Computed values

Task: estimate the HSE result for cubic intermetallic MgPdCuGa [F-43m].
Answer: bulk modulus K 110 GPa

Task: estimate the HSE result for InGeCrF6 [P3] (on the lattice of InSnCrF6).
Answer: computed band gap 3.29 eV

Task: estimate the r²SCAN result for rhombohedral Ge5SSe2Te2 [R-3m].
Answer: formation energy -0.06 eV atom⁻¹

Q: What does PET-OMAD-S (machine-learned potential) give for rhombohedral Al4PAs3 [R3m]?
A: The bulk modulus K is 71 GPa.

Task: estimate the HSE result for tetragonal Na2CdOTe [P4/mmm].
Answer: computed band gap 0.46 eV

Task: estimate the HSE result for BaLaZn2Ga2 [P-3m1].
Answer: bulk modulus K 44 GPa

Task: estimate the r²SCAN result for MoZnAl2 [I4/mmm].
Answer: D(E) averaged from about 0.2 eV below to about 0.2 eV above E_F 0.072 states/eV per atom, Drude plasma energy ħω_p averaged over directions 2.021 eV, Drude plasma frequency for light polarized in the basal plane 2.037 eV, ⟨ρλ⟩ (orientational average) 70.61 10⁻¹⁶ Ω m², resistivity–mean free path product in the basal plane 68.13 10⁻¹⁶ Ω m² and ρλ along the c-axis 76.15 10⁻¹⁶ Ω m²

Task: estimate the r²SCAN result for orthorhombic strontium cadmium silicide (Sr2CdSi) [Amm2] (remark: doubtful).
Answer: λ 0.303 and mean free path l_e of conduction electrons at 300 K 4.226 nm

Task: estimate the GGA-PBEsol result for orthorhombic In5P3Sb2 [Imm2].
Answer: Voigt–Reuss–Hill shear modulus 26.53 GPa, VRH-averaged elastic modulus E 68.52 GPa, ν_H 0.291, Vickers hardness H_V from an empirical formula 4.006 GPa, speed of sound (longitudinal, polycrystalline) 4.137 km/s and polycrystalline shear wave velocity 2.245 km/s

Q: What does r²SCAN give for triclinic CuMg2As2O8 [P-1] (remark: without LO-TO splitting)?
A: The highest Γ-point phonon frequency is 895 cm^-1.

Q: What does HSE give for orthorhombic hafnium titanium oxide (HfTi2O) [Cmmm]?
A: The average volume per atom is 14.4 A^3/atom.

Task: estimate the GGA-PBEsol result for CsRb3Pb4I12 [Pm].
Answer: average distance from Cs to its 9 nearest neighbors 3.927 Å and average distance from Rb to its 9 nearest neighbors 3.852 Å

Task: estimate the r²SCAN result for monoclinic GaAl4BP6 [Cm].
Answer: formation energy -0.54 eV atom⁻¹

Task: estimate the HSE result for Zn2STe [P3m1] (+1% uniaxial strain along [11-20]) (remark: without LO-TO splitting).
Answer: highest Γ-point phonon frequency 324 cm^-1

Task: estimate the r²SCAN result for Ca6HfO8 [Fm-3m].
Answer: length of lattice vector a 9.529 Å, density 4.199 g cm⁻³ and mean nearest-neighbor separation 2.250 Å

Q: What does HSE06+D3 give for orthorhombic IBr [Cmcm]?
A: The density is 4.078 g cm⁻³, the mean nearest-neighbor separation is 2.691 Å, the length of lattice vector a is 7.461 Å, the lattice parameter b is 5.235 Å, the lattice parameter c is 8.623 Å and the ⟨d⟩ from the Br site to its 2 NNs is 2.691 Å.
Measurements on IBr (Cmc21) find a density of 4.4157 g/cm³ (273 K).

Task: estimate the r2SCAN+D3(BJ) result for trigonal Ti2Mo2S5Se3 [P3m1] (+1.12% shear strain between [11-20] and [1-100]).
Answer: mean nearest-neighbor separation 2.440 Å, minimum distance from S to its nearest neighbors 2.387 Å and distance from S to its farthest first-shell neighbor 2.437 Å

Task: estimate the r²SCAN result for rhombohedral Rb3AuC4N4 [R3c] (remark: doubtful).
Answer: directionally averaged hole effective mass (harmonic mean) 8.005 m₀

Task: estimate the PET-OMAD-S (machine-learned potential) result for cubic barium gallium oxide (Ba3GaO) [Pm-3m].
Answer: bulk modulus K 35 GPa

Q: What does optB88-vdW give for hexagonal intermetallic PdAg [P-6m2]?
A: The D(E) averaged from about 0.2 eV below to about 0.2 eV above E_F is 0.491 states/eV per atom, the ⟨v_F⟩ is 6.412 10⁵ m/s, the Drude plasma energy ħω_p averaged over directions is 6.157 eV, the Drude plasma frequency for light polarized in the basal plane is 6.293 eV, the ħω_p,c is 5.875 eV and the ⟨ρλ⟩ (orientational average) is 9.450 10⁻¹⁶ Ω m².

Q: What does HSE give for tetragonal intermetallic SrCoZn6 [P4/mmm]?
A: The computed band gap is 0.00 eV.

Task: estimate the HSE result for rhombohedral scandium gallium aluminum oxide (ScGa2AlO6) [R-3].
Answer: lowest zone-centre optic mode frequency (negative when imaginary) 144.7 cm^-1

Task: estimate the GGA-PBEsol result for cubic Fr2AgAsCl6 [Fm-3m] (-1.2% biaxial strain in the (001) plane).
Answer: average volume per atom 27.4 A^3/atom

Task: estimate the r2SCAN+D3(BJ) result for monoclinic zirconium molybdenum sulfide (ZrMoS4) [Pm].
Answer: D(E) averaged from about 0.4 eV below to about 0.4 eV above E_F 0.546 states/eV per atom and ω_max(Γ) of the simulation cell 390.6 cm^-1

Q: What does HSE give for monoclinic yttrium scandium aluminum nitride (Y3Sc2AlN6) [C2/m]?
A: The density is 5.167 g cm⁻³, the mean nearest-neighbor separation is 2.227 Å, the length of lattice vector a is 10.24 Å, the lattice parameter b is 4.712 Å, the lattice parameter c is 6.547 Å and the conventional-cell β is 108.0 deg.

Q: What does optB88-vdW give for rhombohedral Sr2TeI2 [R-3m]?
A: The lowest zone-centre optic mode frequency (negative when imaginary) is 44.88 cm^-1.

Task: estimate the HSE result for monoclinic Zn4AsPN6 [Cm] (+1% biaxial strain in the (010) plane).
Answer: computed E_g^dir 3.801 eV

Q: What does r²SCAN give for orthorhombic Y2OS2 [Ibam]?
A: The density is 4.408 g cm⁻³, the mean nearest-neighbor separation is 2.442 Å, the length of lattice vector a is 6.572 Å, the lattice parameter b is 10.59 Å, the lattice parameter c is 5.587 Å and the average distance from Y to its 2 nearest neighbors is 2.259 Å.

Task: estimate the r2SCAN+rVV10 result for Ba3Sn2O7 [Cmmm].
Answer: average volume per atom 15.4 A^3/atom

Q: What does HSE12 give for hexagonal Ti4InC2Se [P-6m2]?
A: The D(E) averaged from about 0.2 eV below to about 0.2 eV above E_F is 0.172 states/eV per atom.

Task: estimate the r²SCAN result for rhombohedral barium chromium fluoride (BaCrF6) [R-3m] (at 4 GPa).
Answer: relative volume change -5.451 %

Q: What does r²SCAN give for Cd2Hg2ZnSe5 [Cm] (-1.5% biaxial strain in the (001) plane)?
A: The length of lattice vector a is 13.97 Å, the lattice parameter b is 4.208 Å, the lattice parameter c is 10.54 Å, the density is 6.577 g cm⁻³, the mean nearest-neighbor separation is 2.570 Å and the minimum distance from Cd to its nearest neighbors is 2.637 Å.